* the aqueous cleavage of the In-N bond of InF2(H2O)-NHIn(OH)2(H2O) (a cluster model of InN) by HCl, 3 further explicit waters, etchant at 1 mol/L, its parts already together, a path on which the metal first binds the new group: LC-ωPBE-D3(BJ)/SMD//B3LYP-D4 (remark: this method missed its lab check; includes the metal's uptake of water; the metal may hold too few waters; forms with a further bridge, which can be much lower, were left out) G(reactant complex) − G(separated reactants) at 25 °C -90.6 kJ/mol, ΔG‡(TS1) vs. separated reactants (In–Cl formation, 25 °C) -64.3 kJ/mol, Gibbs free energy of the intermediate (bond intact, new non-water ligand on the metal) relative to the separated reactants at 25 °C -114.1 kJ/mol, free energy of the second transition state (In–N bond breaking and hydrogen transfer) with respect to the isolated reactants at 25 °C -37.6 kJ/mol, ΔG of the product complex vs. separated reactants (25 °C) -116.5 kJ/mol
* Si_Hf in the TiN(001)/a-HfO2/TiN(001) stack, 8.6×10¹³ cm⁻², site in the amorphous HfO2 3.1 Å from the electrode's outer plane at interface 1, bonded to 1 N and 5 O: GGA-PBEsol (remark: one site in one model; the defect moves or rebonds away from this site; includes a wider rearrangement of the stack; only its sign was checked against measurements) shift in electron barrier height (positive if the EWF increases) -0.09 eV
* GaP, technetium-for-gallium substitution, charge -1, spin 1/2, about C3v symmetry, nucleus: Ga with 4 P at 2.37 Å, 3.81 Å from the atom with the most spin, mean of 6 alike: r2SCAN on HSE06 geometries (remark: the isotropic part lacks core polarization; in a test radical the isotropic part was over 25% off the all-electron value) gallium-69 contact hyperfine constant 32.2 MHz, anisotropic part (A∥ − a_iso)/2 of the ⁶⁹Ga hyperfine interaction 1.23 MHz
* ruthenium (P63/mmc), interstitial C paired with Mn substituting for Ru, supercell of 96 sites, pair distance 3.34 Å, 3 shared host neighbours, C with 6 neighbouring Ru: r²SCAN relaxation volume change ΔV_rel on pairing 0.0 Å³, maximum host-atom displacement 0.11 Å, Bader charge on Mn 0.70 e, shortest manganese-ruthenium distance 2.62 Å, Mn off-site displacement 0.04 Å, Bader charge on C -0.84 e
* amorphous In-Zn oxide (In:Zn = 1:3), Zn atom (neighbours O at 1.93, 1.94 and 1.96 Å; H at 1.68 Å; nearest metal Zn at 2.70 Å; 1.68 Å from the defect) at interstitial H (charge -1; as H on metal; nearest metals Zn at 1.7 Å, In at 1.9 Å, Zn at 2.2 Å, In at 2.5 Å and Zn at 2.9 Å): LAK on r2SCAN geometries (remark: such values missed their lab check; a learned potential made the glass; usually not the lowest form at this charge; the sign means little, as η is near 1) zinc-67 quadrupolar coupling C_Q 18.8 MHz, EFG asymmetry parameter η 0.93
* a-GaZnO (Ga:Zn = 1:1), Ga atom (bonded to 4 O; 2.62 Å from the defect) at interstitial H (charge -1; as a hydroxyl; nearest metals Zn at 2.4 Å, Zn at 2.5 Å, Ga at 2.6 Å, Ga at 2.7 Å and Zn at 2.7 Å): HSE06 on r2SCAN geometries (remark: such values missed their lab check; a learned potential made the glass; metals trap two of the electrons; includes a lasting rearrangement of the glass; the sign means little, as η is near 1) ⁷¹Ga QCC (C_Q) -6.5 MHz
* gas-phase Co(acac)2···CH3CH(CH3)OH reactant complex for protolysis to Co(CH3CH(CH3)O)(acac) + acetylacetone, quartet; Hacac: acetylacetone (enol), acac: acetylacetonate: r2SCAN-D4//ωB97X-D3(BJ) (remark: not checked against measurements) enthalpy at 298 K with respect to the infinitely separated reactants -27.9 kJ/mol
* alpha-alumina (R-3c), substitutional Co on the Al site (Co_{Al}), total magnetic moment 0 μB for q = 0 and 1 μB for q = -1, metastable configuration at q = -1: DD-r2SCAN (remark: a lower electronic state was found) configuration-coordinate difference ΔQ between the q = 0 and q = -1 equilibrium geometries 1.63 amu^½ Å, maximum atomic displacement between charge states 0 and -1 0.14 Å
* 5-atom niobium cluster supported on the bare (10-10) surface of wurtzite ZnO: r2SCAN+rVV10 (remark: this method missed its lab check; reactions weren't searched for, so a lower one may exist) ΔE (surface-bond-breaking vs lowest-energy intact configuration) -4.35 eV
* wet-etch step in which H3PO4 and H3O⁺ in water jointly break the Si-O bond of the SiO2 cluster model Si(OH)3-OSi(OH)3, 3 extra explicit H2O, [preassociated etchant] = 1 M, associative mechanism: B3LYP-D4/C-PCM (remark: this method missed its lab check) increase in Gibbs energy at 25 °C across the pair of points setting the barrier in ωB97M-V 52.0 kJ/mol
* amorphous mixed oxide of indium, gallium and zinc in the atomic proportions 2:1:1, In atom (with a share of the trapped electrons; neighbours O at 2.12, 2.14, 2.16 and 2.45 Å; nearest metal Zn at 2.75 Å; 3.15 Å from the defect) at interstitial H (charge -1; as a hydroxyl; nearest metals Zn at 2.4 Å, Zn at 2.4 Å, Ga at 2.8 Å, In at 2.9 Å and Ga at 3.0 Å): r2SCAN ΔSCF (remark: not checked against measurements; a learned potential made the glass; it may ionize in a larger cell; metals trap two of the electrons, and in HSE06 such forms are almost never as stable as charge +1; without the cell's charged background, about 0.2 eV higher per unit of positive charge) In 3d core-level binding energy shift relative to the In average in the defect-free film -0.30 eV
* α-quartz silica (P3221), Na-Mg pair (Na_{i}–Mg_{Si}), charge 0, spin 1/2, about C1 symmetry, nucleus: Si with 4 O at 1.60 to 1.62 Å, 3.47 Å from the atom with the most spin: HSE06 Voronoi spin population of the atom 0.003 electrons, s-orbital spin population in the atom's PAW sphere -0.002 electrons, p contribution to the site's PAW-sphere spin magnetisation -0.002 electrons, Nd↑ − Nd↓ in the atom's PAW sphere 0.004 electrons
* monoclinic hafnium oxide, Si-S pair (Si_{Hf}–S_{O}), charge -1, spin 1/2, on the O site with 4 Hf at a mean 2.20 Å, about C1 symmetry, nucleus: O with 1 Si at 1.70 Å and 2 Hf at 2.12 to 2.13 Å, 1.7 Å from the atom with the most spin: r2SCAN on HSE06 geometries (remark: this charge is never the stable one; in a test radical the isotropic part was over 25% off the all-electron value) isotropic ¹⁷O HFCC -57.3 MHz, anisotropic part b of the ¹⁷O hyperfine interaction (A∥ = a_iso + 2b) -6.75 MHz
* amorphous mixed oxide of indium, gallium and zinc in the atomic proportions 1:2:1, Ga atom (bonded to 5 O; 3.93 Å from the defect) at an O vacancy (charge +2; the missing O was bonded to 2 In, 1 Ga and 1 Zn; nearest metals Ga at 2.1 Å, In at 2.3 Å, Zn at 2.6 Å, In at 3.1 Å and Zn at 3.3 Å): r²SCAN (remark: such values missed their lab check; a learned potential made the glass) ⁷¹Ga QCC (C_Q) -27.7 MHz, EFG asymmetry parameter η 0.27
* reaction Mo(C6H6)* → Mo(cyclo[CCHCHCHCHCH])* + H* on Si-terminated Mo3Si(110) precovered with 17.7 Si per nm², lateral cell area: 1.35 nm²: harmonic transition-state theory on rev-vdW-DF2 (remark: this method missed its lab check on clean surfaces' barriers; the barrier may be far too high, as the path may not begin at the reactant's lowest pose; the surface itself rearranges; the search may have missed a lower arrangement of the layer; the barrier may be too low, as DFT didn't follow the whole path) log10 k_fwd (s⁻¹) at 200 °C -3.6, log10 k_fwd (s⁻¹) at 300 °C -0.5, log10 k_fwd (s⁻¹) at 400 °C 1.7
* amorphous InGaZnO4 with a low mass density of 5.53 g cm⁻³, metal with a share of the trapped electrons at an O vacancy holding one H (charge -1; with two electrons trapped on metals): r2SCAN ΔSCF (remark: not checked against measurements; a learned potential made the glass; some sites may ionize in a larger cell; some sites include a lasting rearrangement of the glass; most sites are probably less stable than at charge +1) site-to-site variation (1σ) in the Ga 2p core-level shift across the 5 sites where the atom in question is Ga 0.31 eV
* a-InZnO (In:Zn = 2:1), O atom (neighbours In at 2.15 Å (which has 6 O), In at 2.17 Å (5 O), In at 2.28 Å (6 O), In at 2.37 Å (5 O); 2.5 Å from the defect) at an O vacancy (charge +2; the missing O was bonded to 3 In; nearest metals In at 2.3 Å, In at 2.7 Å, In at 2.8 Å, Zn at 2.9 Å and Zn at 3.0 Å): LAK ΔSCF on r2SCAN geometries (remark: not checked against measurements; a learned potential made the glass; includes a lasting rearrangement of the glass; without the cell's charged background, about 0.2 eV higher per unit of positive charge) O 1s core-level binding energy shift relative to the O average in the defect-free film -0.05 eV
* amorphous mixed oxide of indium, gallium and zinc in the atomic proportions 1:4:1, O atom (bonded to 3 Ga; 3.60 Å from the defect) at an O vacancy (charge +2; the missing O was bonded to 2 Ga and 1 Zn; nearest metals Ga at 2.3 Å, Zn at 2.4 Å, Ga at 2.6 Å, Ga at 3.5 Å and Ga at 3.6 Å): r²SCAN (remark: such values missed their lab check; a learned potential made the glass) nuclear quadrupole coupling constant C_Q of ¹⁷O 5.66 MHz, EFG asymmetry parameter η 0.15
* pentatitanium trisilicide (P63/mcm), In interstitial migration: r²SCAN (remark: not checked against measurements; a structure wasn't relaxed in its final electronic state) Em along [001] 2.32 eV, upper bound on the migration barrier for three-dimensional diffusion 5.17 eV, dissolution energy of In at the rate-limiting saddle point (reference: bulk indium) 4.11 eV, ΔE (true interstitial − most stable form, on a host atom's site) 1.07 eV, activation energy for migration as a true interstitial, with no stop on a host atom's site 1.25 eV
* bare CoSi2(111), ending in a Si-Co-Si trilayer, surface Co atom (bonded to 7 Si, and to Cl of the adsorbate; 0.4 Å below the adsorbate-free surface's top heavy atom) beside intact adsorbed WOCl4, coverage 0.91 per nm²: r2SCAN+rVV10 (remark: partly dissociated, with a bond stretched by over 18%; at best metastable, as a reacted form is lower) d_min(Co–Si) 2.31 Å, Co-Si bond length (max) 2.44 Å, Co–Cl bond length to the adsorbate 2.34 Å
* β-Si3N4(0001) surface terminated with 6.0 NH2 and 6.0 NH per nm², band of the symmetric N-H stretch of weakly hydrogen-bonded NH2 bonded to Si (5 modes per cell) at the reacting site after the step N-H* + MoF6 → N-MoF5* + HF, A_cell = 1.5 nm²: r2SCAN+rVV10 (remark: other bonds also changed, which the equation doesn't show; the product may have lower forms) d_avg of the bonds involved in the stretching mode 1.012 Å, Cartesian IFC between the bonded atoms in the bond direction 41.8 eV/Å², hydrogen-bond length from H to F or N 2.41 Å
* interstitial C near the interface of amorphous Al2O3 on amorphous InGaZn4O7, 1.8 Å into the amorphous InGaZn4O7 from interface 1, bonded to 3 O at charge +4, bonded to 1 O + 2 Zn at charge 0: TASK (remark: one site in one model; one charge is only metastable; the glass itself may hold the carrier; not converged with the cell's size; its depth differs with its charge; the same calculation in HSE06 missed its lab check) E(+4/+3) − EV, with EV of amorphous InGaZn4O7 2.47 eV, E(+2/+1) − EV, with EV of amorphous InGaZn4O7 2.94 eV, E(+2/0) − EV, with EV of amorphous InGaZn4O7 2.59 eV
* diamond cubic silicon, N-C pair (N_{Si}–C_{Si}), net spin moment: 1 μB for charge 0, 0 μB for charge -1: DD-r2SCAN (remark: such values missed their lab check) emission FWHM at 0 K for electron capture in charge state 0 0.15 eV, full width at half maximum of the emission band at 0 K for hole capture at charge -1 0.15 eV
* zirconia (P21/c), brittle cleavage parallel to the (010) crystallographic plane, isostructural with baddeleyite, a < b < c, beta = 99 deg, cleavage plane between adjacent O layers 0.08 Å apart in the bulk: r2SCAN+rVV10 on r2SCAN geometries (remark: not checked against measurements; may depend on the slab's thickness; the slab may have begun to change phase, so it may depend on the thickness) Griffith work of fracture after relaxation in a 1×1 in-plane cell (both fracture surfaces together) 3.39 J m⁻²